amorphous tin silicon oxide (Si/(Sn+Si) = 0.29) was studied in r2SCAN with HSE06's shift (remark: a learned potential made the glass), where its index of refraction at 633 nm equals 1.881.
amorphous SiYBOx (Si:Y:B = 70:16:14) was studied in r2SCAN+rVV10 (remark: a learned potential made the glass), where its specific heat capacity in the harmonic approximation at 100 K equals 0.254 J/(g K), its specific heat capacity in the harmonic approximation at 150 K equals 0.386 J/(g K), its specific heat capacity in the harmonic approximation at 200 K equals 0.496 J/(g K), its specific heat capacity in the harmonic approximation at 250 K equals 0.588 J/(g K), its specific heat capacity in the harmonic approximation at 300 K equals 0.665 J/(g K) and its specific heat capacity in the harmonic approximation at 400 K equals 0.783 J/(g K).
Within r2SCAN+rVV10, amorphous Al61Mg17P14Si8 oxide (remark: a learned potential made the glass) is found to have a specific heat capacity in the harmonic approximation at 500 K of 1.01 J/(g K) and a specific heat capacity in the harmonic approximation at 600 K of 1.06 J/(g K).
Within r2SCAN+rVV10, amorphous Sn49Zn26In25 oxide (remark: a learned potential made the glass) is found to have an average Born dynamical charge of indium of 3.32 e, an average Born dynamical charge of oxygen of -2.08 e, an average Born dynamical charge of tin of 4.01 e and an average Born dynamical charge of zinc of 2.19 e.
amorphous Si-Al-O-N (cation ratio Si:Al = 74:26, N/(N+O) = 0.08) was studied in r2SCAN meta-GGA (remark: a learned potential made the glass), where its zero-frequency dielectric constant equals 4.776.
amorphous Si–As–Te–Se (18 at.% Si, 19 at.% As, 18 at.% Te and 45 at.% Se) was studied in r2SCAN+rVV10 (remark: a learned potential made the glass), where its specific heat capacity in the harmonic approximation at 500 K equals 0.311 J/(g K) and its specific heat capacity in the harmonic approximation at 600 K equals 0.314 J/(g K).
amorphous Ge–Te–Se (50 at.% Ge, 23 at.% Te and 27 at.% Se) was studied in r2SCAN+rVV10 (remark: a learned potential made the glass; this method failed its lab check; its conductivities tend to be low), where its kAF (T = 300 K) equals 0.195 W/(m K) and its 300 K thermal diffusivity equals 0.136 mm²/s.
Within r2SCAN+rVV10, amorphous BGeZrSiOx (B:Ge:Zr:Si = 32:23:23:22) (remark: a learned potential made the glass) is found to have an average Born dynamical charge of boron of 2.36 e, an average Born dynamical charge of germanium of 3.40 e, an average Born dynamical charge of oxygen of -1.82 e, an average Born dynamical charge of silicon of 3.47 e and an average Born dynamical charge of zirconium of 4.55 e.
W–Zr glass (71 at.% W and 29 at.% Zr) was studied in r2SCAN meta-GGA (remark: a learned potential made the glass; some cells are partly ordered; this method failed its lab check), where its total thermal conductivity at 300 K equals 5.58 W/(m K), its electron thermal conductivity at 300 K equals 5.04 W/(m K) and its vibrational contribution to the thermal conductivity at 300 K equals 0.55 W/(m K).
amorphous Si52B34P14 oxide was studied in r2SCAN meta-GGA (remark: a learned potential made the glass), where its zero-frequency dielectric constant equals 3.874.
Ni–Ti–Al–P glass (44 at.% Ni, 27 at.% Ti, 19 at.% Al and 10 at.% P) was studied in r2SCAN meta-GGA (remark: a learned potential made the glass; some cells are partly ordered; this method failed its lab check), where its total thermal conductivity at 300 K equals 4.37 W/(m K), its electron thermal conductivity at 300 K equals 3.64 W/(m K) and its vibrational contribution to the thermal conductivity at 300 K equals 0.73 W/(m K).
amorphous AlBSiOx (Al:B:Si = 53:29:18) was studied in r2SCAN meta-GGA (remark: a learned potential made the glass), where its zero-frequency dielectric constant equals 5.746.